(0 0 1)-oriented Ge2LaNi surface (space group Cmcm), 8.4 Å slab
functional: SG4
work function: 3.7 eV